{"formula": "rutile titania", "sg": "P4_2/mnm", "case": "substitutional F on the O site, charge 0, spin 1/2, about Cs symmetry, nucleus: Ti with 6 O at 1.88 to 2.01 Å, 2.84 Å from the atom with the most spin", "xc": "PBEsol on HSE06 geometries", "remark": "not checked against measurements", "⁴⁷Ti quadrupolar coupling constant [MHz]": 23.8}